Simulation summary

When Zr2Ni9In (P4/mmm) is calculated with r2SCAN, the zirconium 4d occupation number per atom is 3.3, the centre of gravity of the occupied Zr 4d states with respect to the Fermi energy is -3.00 eV, the nickel 3d occupation number per atom is 8.9, the centre of gravity of the occupied Ni 3d states with respect to the Fermi energy is -1.79 eV, the indium 5s occupation number per atom is 1.3 and the centre of gravity of the occupied In 5s states with respect to the Fermi energy is -6.60 eV.
When Sc2HfRh5Si2 (P4/mbm) is calculated with r2SCAN, the scandium 3d occupation number per atom is 1.7, the centre of gravity of the occupied Sc 3d states with respect to the Fermi energy is -2.62 eV, the hafnium 5d occupation number per atom is 2.8, the centre of gravity of the occupied Hf 5d states with respect to the Fermi energy is -2.91 eV, the rhodium 4d occupation number per atom is 8.4 and the centre of gravity of the occupied Rh 4d states with respect to the Fermi energy is -3.23 eV.
When Ba3In2WO9 (Immm) is calculated with r2SCAN, the tungsten 5d occupation number per atom is 3.1, the centre of gravity of the occupied W 5d states with respect to the top of the valence band is -4.72 eV, the oxygen 2p occupation number per atom is 5.1 and the centre of gravity of the occupied O 2p states with respect to the top of the valence band is -2.28 eV.
We ran r2SCAN on Sc4Rh7Sn6 (Im-3m) and found that its tin 5p occupation number per atom is 2.8 and its centre of gravity of the occupied Sn 5p states with respect to the Fermi energy is -3.18 eV.
When Mg2NiIrGe2 (Ibam) is calculated with r2SCAN, the nickel 3d occupation number per atom is 8.9, the centre of gravity of the occupied Ni 3d states with respect to the Fermi energy is -2.23 eV, the iridium 5d occupation number per atom is 8.2, the centre of gravity of the occupied Ir 5d states with respect to the Fermi energy is -3.56 eV, the germanium 4s occupation number per atom is 1.6 and the centre of gravity of the occupied Ge 4s states with respect to the Fermi energy is -9.36 eV.
We ran r2SCAN on Ca2Ni4RhGe3 (P-4m2) and found that its nickel 3d occupation number per atom is 8.9, its centre of gravity of the occupied Ni 3d states with respect to the Fermi energy is -2.10 eV, its rhodium 4d occupation number per atom is 8.5, its centre of gravity of the occupied Rh 4d states with respect to the Fermi energy is -2.64 eV, its germanium 4s occupation number per atom is 1.6 and its centre of gravity of the occupied Ge 4s states with respect to the Fermi energy is -9.21 eV.
When Sc3S4 (C2/m) is calculated with r2SCAN, the scandium 3d occupation number per atom is 1.7, the sulfur 3p occupation number per atom is 4.8 and the centre of gravity of the occupied S 3p states with respect to the Fermi energy is -4.34 eV.
We ran r2SCAN on Sr6TiO8 (Fm-3m) and found that its titanium 3d occupation number per atom is 2.0, its centre of gravity of the occupied Ti 3d states with respect to the top of the valence band is -2.10 eV, its oxygen 2p occupation number per atom is 5.3 and its centre of gravity of the occupied O 2p states with respect to the top of the valence band is -1.19 eV.
We ran r2SCAN on Sr2MnPd4Ge3 (P-4m2) and found that its manganese 3d occupation number per atom is 5.5, its centre of gravity of the occupied Mn 3d states with respect to the Fermi energy is -3.50 eV, its palladium 4d occupation number per atom is 9.4, its centre of gravity of the occupied Pd 4d states with respect to the Fermi energy is -3.52 eV, its germanium 4s occupation number per atom is 1.6 and its centre of gravity of the occupied Ge 4s states with respect to the Fermi energy is -8.77 eV.
We ran r2SCAN on CsV3O6(TeO3)2 (P63) and found that its tellurium 5p occupation number per atom is 1.8, its centre of gravity of the occupied Te 5p states with respect to the top of the valence band is -4.07 eV, its oxygen 2p occupation number per atom is 4.8 and its centre of gravity of the occupied O 2p states with respect to the top of the valence band is -2.41 eV.
When C2H2Cs2N10 (P212121) is calculated with r²SCAN+rVV10, the cesium 5p occupation number per atom is 6.0, the centre of gravity of the occupied Cs 5p states with respect to the top of the valence band is -6.73 eV, the carbon 2p occupation number per atom is 2.1, the centre of gravity of the occupied C 2p states with respect to the top of the valence band is -6.13 eV, the nitrogen 2p occupation number per atom is 3.5 and the centre of gravity of the occupied N 2p states with respect to the top of the valence band is -4.09 eV.
When PdCr2Se4 (Fd-3m) is calculated with r2SCAN, the palladium 4d occupation number per atom is 9.0, the centre of gravity of the occupied Pd 4d states with respect to the Fermi energy is -2.41 eV, the chromium 3d occupation number per atom is 4.8, the centre of gravity of the occupied Cr 3d states with respect to the Fermi energy is -2.09 eV, the selenium 4p occupation number per atom is 4.5 and the centre of gravity of the occupied Se 4p states with respect to the Fermi energy is -3.20 eV.
We ran r2SCAN on YNiGaAl3 (Cmcm) and found that its gallium 4p occupation number per atom is 2.2, its centre of gravity of the occupied Ga 4p states with respect to the Fermi energy is -3.57 eV, its aluminum 3p occupation number per atom is 2.1 and its centre of gravity of the occupied Al 3p states with respect to the Fermi energy is -3.51 eV.
We ran r2SCAN on ZnGa8Al2 (P4/mmm) and found that its aluminum 3p occupation number per atom is 1.7 and its centre of gravity of the occupied Al 3p states with respect to the Fermi energy is -5.11 eV.
We ran r2SCAN on CsTlRhF6 (P312) and found that its rhodium 4d occupation number per atom is 6.8, its centre of gravity of the occupied Rh 4d states with respect to the top of the valence band is -2.80 eV, its fluorine 2p occupation number per atom is 5.6 and its centre of gravity of the occupied F 2p states with respect to the top of the valence band is -3.90 eV.
When Zr2MnGe2 (P4/mbm) is calculated with r2SCAN, the germanium 4p occupation number per atom is 3.1 and the centre of gravity of the occupied Ge 4p states with respect to the Fermi energy is -3.39 eV.
When PdGa6 (Cmcm) is calculated with r2SCAN, the palladium 4d occupation number per atom is 9.2, the centre of gravity of the occupied Pd 4d states with respect to the Fermi energy is -3.95 eV, the gallium 4s occupation number per atom is 1.1, the centre of gravity of the occupied Ga 4s states with respect to the Fermi energy is -6.14 eV, the gallium 4p occupation number per atom is 1.9 and the centre of gravity of the occupied Ga 4p states with respect to the Fermi energy is -4.15 eV.
We ran r2SCAN on NpPtPH (P3m1) and found that its neptunium 6d occupation number per atom is 2.3, its neptunium 5f occupation number per atom is 4.2, its centre of gravity of the occupied Np 5f states with respect to the Fermi energy is -0.74 eV, its platinum 5d occupation number per atom is 8.8, its centre of gravity of the occupied Pt 5d states with respect to the Fermi energy is -4.31 eV and its phosphorus 3p occupation number per atom is 3.6.
When CuMo3O10·H2O (Pnma) is calculated with r²SCAN+U, the copper 3d occupation number per atom is 9.1, the centre of gravity of the occupied Cu 3d states with respect to the top of the valence band is -3.29 eV, the molybdenum 4d occupation number per atom is 3.3, the centre of gravity of the occupied Mo 4d states with respect to the top of the valence band is -3.92 eV, the oxygen 2p occupation number per atom is 4.8 and the centre of gravity of the occupied O 2p states with respect to the top of the valence band is -2.50 eV.
We ran r²SCAN+U on Tl2Mn3O8 (C2/m) and found that its oxygen 2p occupation number per atom is 5.0 and its centre of gravity of the occupied O 2p states with respect to the Fermi energy is -4.15 eV.
When Ca3Ni3In (Cmcm) is calculated with r2SCAN, the nickel 3d occupation number per atom is 9.0, the centre of gravity of the occupied Ni 3d states with respect to the Fermi energy is -1.59 eV, the indium 5s occupation number per atom is 1.5, the centre of gravity of the occupied In 5s states with respect to the Fermi energy is -5.95 eV, the indium 5p occupation number per atom is 2.9 and the centre of gravity of the occupied In 5p states with respect to the Fermi energy is -2.43 eV.
We ran r2SCAN on BaCr2O7 (C2/c) and found that its barium 5p occupation number per atom is 5.9, its centre of gravity of the occupied Ba 5p states with respect to the top of the valence band is -9.63 eV, its chromium 3d occupation number per atom is 3.9, its centre of gravity of the occupied Cr 3d states with respect to the top of the valence band is -3.39 eV, its oxygen 2p occupation number per atom is 4.7 and its centre of gravity of the occupied O 2p states with respect to the top of the valence band is -1.88 eV.
When CdBeSe2 (Pna21) is calculated with r2SCAN, the cadmium 4d occupation number per atom is 10, the centre of gravity of the occupied Cd 4d states with respect to the top of the valence band is -7.90 eV, the selenium 4p occupation number per atom is 4.8 and the centre of gravity of the occupied Se 4p states with respect to the top of the valence band is -2.28 eV.
We ran r2SCAN on Sr2Cu4GeP3 (P-4m2) and found that its phosphorus 3p occupation number per atom is 4.3 and its centre of gravity of the occupied P 3p states with respect to the Fermi energy is -3.43 eV.
We ran r2SCAN on La6Pd5Ag (Immm) and found that its silver 4d occupation number per atom is 9.7 and its centre of gravity of the occupied Ag 4d states with respect to the Fermi energy is -5.27 eV.
We ran r²SCAN+rVV10 on Li3SmTe3 (R-3) and found that its samarium 5d occupation number per atom is 1.9, its tellurium 5s occupation number per atom is 1.7, its centre of gravity of the occupied Te 5s states with respect to the top of the valence band is -10.12 eV, its tellurium 5p occupation number per atom is 5.0 and its centre of gravity of the occupied Te 5p states with respect to the top of the valence band is -1.66 eV.
When Mg2AgZn (P4/mmm) is calculated with r2SCAN, the silver 4d occupation number per atom is 9.9, the centre of gravity of the occupied Ag 4d states with respect to the Fermi energy is -5.55 eV, the zinc 3d occupation number per atom is 10 and the centre of gravity of the occupied Zn 3d states with respect to the Fermi energy is -7.69 eV.
When PuTiO3Cl (C2/m) is calculated with r²SCAN+U, the plutonium 6d occupation number per atom is 1.2, the centre of gravity of the occupied Pu 6d states with respect to the top of the valence band is -4.87 eV, the plutonium 5f occupation number per atom is 5.2, the centre of gravity of the occupied Pu 5f states with respect to the top of the valence band is -0.82 eV, the titanium 3d occupation number per atom is 1.9 and the centre of gravity of the occupied Ti 3d states with respect to the top of the valence band is -5.13 eV.
We ran r2SCAN on Li2ZnSnO4 (Pc) and found that its oxygen 2p occupation number per atom is 5.2 and its centre of gravity of the occupied O 2p states with respect to the top of the valence band is -1.86 eV.
We ran r2SCAN on Sc2PtSb (Amm2) and found that its scandium 3d occupation number per atom is 1.8, its centre of gravity of the occupied Sc 3d states with respect to the Fermi energy is -2.48 eV, its platinum 5d occupation number per atom is 9.0, its centre of gravity of the occupied Pt 5d states with respect to the Fermi energy is -3.70 eV, its antimony 5s occupation number per atom is 1.6 and its centre of gravity of the occupied Sb 5s states with respect to the Fermi energy is -10.44 eV.
When C8H20Br2CoO6 (P-1) is calculated with r²SCAN+rVV10, the oxygen 2p occupation number per atom is 4.5, the centre of gravity of the occupied O 2p states with respect to the top of the valence band is -5.23 eV, the bromine 4p occupation number per atom is 5.6 and the centre of gravity of the occupied Br 4p states with respect to the top of the valence band is -1.74 eV.
When Fr5Rb3H8 (R-3m) is calculated with r²SCAN+rVV10, the rubidium 4p occupation number per atom is 6.0, the centre of gravity of the occupied Rb 4p states with respect to the top of the valence band is -10.93 eV, the hydrogen 1s occupation number per atom is 1.6 and the centre of gravity of the occupied H 1s states with respect to the top of the valence band is -0.75 eV.